Calculated properties

Q: What does r2SCAN+rVV10 give for I41/a SrWO4(001) on I41/a SrMoO4(001)?
A: The separation work is 1.37 J m-2, the shortest distance across the interface is 2.56 Å and the dipole potential step across the interface is 0.0192 eV.